{"compound": "Sr3ScCrO6", "space_group": "R-3c", "system": "at 300 K", "method": "r²SCAN+U", "median speed (heat carriers along the worst direction) [km/s]": 2.5, "median lifetime (heat carriers along the worst direction) [ps]": 8.2}
{"compound": "PdSnSe3", "space_group": "C2/m", "system": "absolute temperature 600 K", "method": "r²SCAN+rVV10", "median speed (heat carriers along the worst direction) [km/s]": 0.77, "median lifetime (heat carriers along the worst direction) [ps]": 13}
{"compound": "SrMn2P2", "space_group": "I4/mmm", "system": "absolute temperature 300 K", "method": "r2SCAN", "median speed (heat carriers along the best direction) [km/s]": 1.9, "median lifetime (heat carriers along the best direction) [ps]": 6.0}
{"compound": "WTe2", "space_group": "P-6m2", "system": "at 600 K", "method": "r²SCAN+rVV10", "median speed (heat carriers along the best direction) [km/s]": 1.8, "median lifetime (heat carriers along the best direction) [ps]": 28}
{"compound": "Ga2AlTe3", "space_group": "C2/m", "system": "absolute temperature 300 K", "method": "r²SCAN+rVV10", "median speed (heat carriers along the best direction) [km/s]": 1.4, "median lifetime (heat carriers along the best direction) [ps]": 30}
{"compound": "GaRhS3", "space_group": "Pnma", "system": "absolute temperature 300 K", "method": "r2SCAN", "median speed (heat carriers along the worst direction) [km/s]": 1.6, "median lifetime (heat carriers along the worst direction) [ps]": 82}
{"compound": "α-SnS", "space_group": "Pnma", "system": "at 300 K", "method": "r²SCAN+rVV10", "median speed (heat carriers along the worst direction) [km/s]": 1.2, "median lifetime (heat carriers along the worst direction) [ps]": 11}
{"compound": "BaAu2SnS4", "space_group": "C222_1", "system": "absolute temperature 600 K", "method": "r²SCAN+rVV10", "median speed (heat carriers along the best direction) [km/s]": 1.2, "median lifetime (heat carriers along the best direction) [ps]": 6.6}
{"compound": "Sr3CoScO6", "space_group": "R-3c", "system": "at 600 K", "method": "r²SCAN+U", "median speed (heat carriers along the best direction) [km/s]": 3.0, "median lifetime (heat carriers along the best direction) [ps]": 1.7}
{"compound": "AuSbO3", "space_group": "C2/m", "system": "absolute temperature 300 K", "method": "r2SCAN", "median speed (heat carriers along the best direction) [km/s]": 2.0, "median lifetime (heat carriers along the best direction) [ps]": 33}
{"compound": "CuBSe2", "space_group": "C2/m", "system": "absolute temperature 300 K", "method": "r2SCAN", "median speed (heat carriers along the best direction) [km/s]": 1.5, "median lifetime (heat carriers along the best direction) [ps]": 3.3}
{"compound": "CsGdMo2O8", "space_group": "P2/c", "system": "absolute temperature 300 K", "method": "r2SCAN", "median speed (heat carriers along the best direction) [km/s]": 1.3, "median lifetime (heat carriers along the best direction) [ps]": 1.1}
{"compound": "YPS", "space_group": "Pnma", "system": "absolute temperature 300 K", "method": "r2SCAN", "median speed (heat carriers along the worst direction) [km/s]": 2.3, "median lifetime (heat carriers along the worst direction) [ps]": 12}
{"compound": "ordered Mg0.5Hg0.5Se", "space_group": "Pmn2_1", "system": "absolute temperature 300 K", "method": "r²SCAN+rVV10", "median speed (heat carriers along the worst direction) [km/s]": 0.91, "median lifetime (heat carriers along the worst direction) [ps]": 6.9}
{"compound": "Cd2GeP4", "space_group": "Pnma", "system": "at 300 K", "method": "r2SCAN", "median speed (heat carriers along the best direction) [km/s]": 2.0, "median lifetime (heat carriers along the best direction) [ps]": 27}
{"compound": "SrRuOsO6", "space_group": "P312", "system": "at 600 K", "method": "r2SCAN", "median speed (heat carriers along the best direction) [km/s]": 1.8, "median lifetime (heat carriers along the best direction) [ps]": 4.5}